Computed values

Q: What does DFT (PBEsol) give for Pd2AlPb3 (space group Fmm2)?
A: The density of states within about 0.2 eV of the Fermi energy is 0.389 states/eV per atom, the arithmetic mean of the Voigt and Reuss shear moduli is 27.22 GPa, the VRH Young's modulus is 73.54 GPa, the isotropic Poisson ratio (VRH) is 0.351, the isotropic aggregate VP is 3.247 km s⁻¹ and the aggregate shear-wave velocity VS is 1.556 km s⁻¹.

Task: estimate the HSE06 hybrid DFT result for Lu2ScInN (space group P4/mmm).
Answer: density of states within about 0.2 eV of the Fermi energy 0.357 states/eV per atom

Q: What does AM05 give for BaPbAs (space group P21/m) (lattice parameters set to BaSbAs values) (remark: doubtful)?
A: The density of states within about 0.2 eV of the Fermi energy is 0.618 states/eV per atom.

Task: estimate the SCAN+rVV10 result for NiCu3Al (space group I4mm).
Answer: density of states within about 0.2 eV of the Fermi energy 0.427 states/eV per atom

Q: What does SOGGA give for WPd6Au2 (space group C2/m)?
A: The density of states within about 0.2 eV of the Fermi energy is 0.801 states/eV per atom.

Task: estimate the DFT-LDA result for Ge3Si3C4 (space group R3m) (at 1 GPa).
Answer: density of states within about 0.2 eV of the Fermi energy 0.209 states/eV per atom

Q: What does SOGGA give for RuMo4Ni (space group P3m1) (external pressure of 5 GPa)?
A: The density of states within about 0.2 eV of the Fermi energy is 0.931 states/eV per atom.

Task: estimate the WC result for TiZnCd2 (space group P4/mmm).
Answer: density of states within about 0.2 eV of the Fermi energy 0.909 states/eV per atom, Fermi-surface average of vF 3.243 10⁵ m/s, arithmetic mean of the Voigt and Reuss shear moduli 42.57 GPa, VRH Young's modulus 112.0 GPa, C11 125.0 GPa and C12 94.41 GPa

Q: What does DFT (PBEsol) give for LaPd2Al2 (space group P4/nmm)?
A: The density of states within about 0.2 eV of the Fermi energy is 0.714 states/eV per atom.

Task: estimate the AM05 result for Pd3Cu2AgIn2 (space group R3m).
Answer: density of states within about 0.2 eV of the Fermi energy 0.369 states/eV per atom

Q: What does DFT-LDA give for CrVNbN3 (space group I4mm)?
A: The density of states within about 0.2 eV of the Fermi energy is 0.657 states/eV per atom, the near-EF spin polarization is -7.95 %, the largest atomic spin magnetic moment is 1.638 μB, the magnetocrystalline anisotropy energy (MAE, easy axis positive) is 0.019 meV per atom, the MAE per unit volume (positive for easy-axis anisotropy) is 0.328 MJ/m³ and the M_orb for the most magnetic atomic species is -0.035 μB.

Q: What does LAK give for Ca2PdAu3Al2 (space group P3m1)?
A: The density of states within about 0.2 eV of the Fermi energy is 0.437 states/eV per atom.

Q: What does rev-vdW-DF2 give for Ti2PdNiSi4 (space group Pm)?
A: The density of states within about 0.2 eV of the Fermi energy is 0.411 states/eV per atom.

Task: estimate the LDA+U result for Dy2CuGa (space group P4/mmm) (-0.75% uniaxial strain along [001]) (remark: not the ground state).
Answer: density of states within about 0.2 eV of the Fermi energy 0.864 states/eV per atom, Fermi-surface average of vF 2.680 10⁵ m/s, near-EF spin polarization 13.94 % and largest atomic spin magnetic moment 5.022 μB

Task: estimate the vdW-DF-cx result for Ag7Cu (space group Pmmm).
Answer: density of states within about 0.2 eV of the Fermi energy 0.269 states/eV per atom

Q: What does r2SCAN meta-GGA give for CsRbIrCl4Br2 (space group I-4m2) (+3.6% biaxial strain in (001), no Poisson relaxation)?
A: The density of states within about 0.2 eV of the Fermi energy is 0.644 states/eV per atom, the near-EF spin polarization is -95.27 %, the largest atomic spin magnetic moment is 0.569 μB, the E_strained − E_unstrained is 6.588 meV per atom and the average in-plane normal stress (+ tensile, − compressive) is 0.877 GPa.

Q: What does PBEsol+SOC give for CuFeBi (space group P4/nmm) (-0.8% uniaxial strain along [001])?
A: The density of states within about 0.2 eV of the Fermi energy is 0.460 states/eV per atom, the largest atomic spin magnetic moment is 2.471 μB and the maximum absolute m_orb over all atomic sites is 0.116 μB.

Q: What does MS0 give for Ta2Te3 (space group C2/m)?
A: The density of states within about 0.2 eV of the Fermi energy is 0.407 states/eV per atom.

Q: What does DFT-LDA give for Pt2Al3 (space group P63/mmc) (at 6 GPa)?
A: The density of states within about 0.2 eV of the Fermi energy is 0.392 states/eV per atom.

Q: What does r2SCAN meta-GGA give for gamma-TiCu (+2.25% shear deformation between [110] and [001])?
A: The density of states within about 0.2 eV of the Fermi energy is 0.579 states/eV per atom, the Fermi-surface average of vF is 3.828 10⁵ m/s, the E_strained − E_unstrained is 1.912 meV per atom and the shear stress is 1.964 GPa.

Task: estimate the HSE06+D3(BJ) result for HfZrTaS6 (space group R3).
Answer: density of states within about 0.2 eV of the Fermi energy 0.303 states/eV per atom

Q: What does HSE06 hybrid DFT give for Ta3Ir4Ag (space group P4/mmm)?
A: The density of states within about 0.2 eV of the Fermi energy is 0.497 states/eV per atom.

Q: What does DFT (PBEsol) give for La2CuAu3Sn4 (space group P-4m2) (+1.6% biaxial strain in the (110) plane, other dimensions held)?
A: The density of states within about 0.2 eV of the Fermi energy is 0.402 states/eV per atom, the E_strained − E_unstrained is 6.854 meV per atom and the average in-plane normal stress (+ tensile, − compressive) is 2.986 GPa.

Task: estimate the r2SCAN meta-GGA result for CrRu3 (space group Pm-3m) (+1.6% uniaxial strain along [001]).
Answer: density of states within about 0.2 eV of the Fermi energy 1.022 states/eV per atom, Fermi-surface average of vF 4.560 10⁵ m/s, E_strained − E_unstrained 3.038 meV per atom and tension-positive uniaxial stress 4.492 GPa

Task: estimate the mBEEF result for Ir5Pt (space group Cmmm).
Answer: density of states within about 0.2 eV of the Fermi energy 1.001 states/eV per atom

Q: What does PBEsol+SOC give for USiS (space group P4/nmm) (under biaxial strain of +0.8% in the (001) plane)?
A: The density of states within about 0.2 eV of the Fermi energy is 1.676 states/eV per atom, the largest atomic spin magnetic moment is 1.205 μB and the maximum absolute m_orb over all atomic sites is 1.552 μB.

Task: estimate the HSE06 hybrid DFT result for Sr4PdAu3 (space group Pmm2).
Answer: density of states within about 0.2 eV of the Fermi energy 0.386 states/eV per atom

Q: What does vdW-DF-cx give for BaAg2AlSe4 (space group I-42m)?
A: The density of states within about 0.2 eV of the Fermi energy is 0.393 states/eV per atom.

Task: estimate the revTPSS result for Zr5Te4 (space group I4/m) (under biaxial strain of -4.5% in the (001) plane).
Answer: density of states within about 0.2 eV of the Fermi energy 0.584 states/eV per atom

Task: estimate the DFT (PBEsol) result for Mg2Zn2S3Te (space group Pmmm).
Answer: density of states within about 0.2 eV of the Fermi energy 0.099 states/eV per atom

Q: What does SG4 give for InS (space group Fm-3m) (external pressure of 1.5 GPa)?
A: The density of states within about 0.2 eV of the Fermi energy is 0.474 states/eV per atom and the Fermi-surface average of vF is 8.133 10⁵ m/s.

Task: estimate the DFT (PBEsol) result for Co4Pd3 (space group R-3m).
Answer: density of states within about 0.2 eV of the Fermi energy 0.947 states/eV per atom, near-EF spin polarization -59.33 % and largest atomic spin magnetic moment 1.852 μB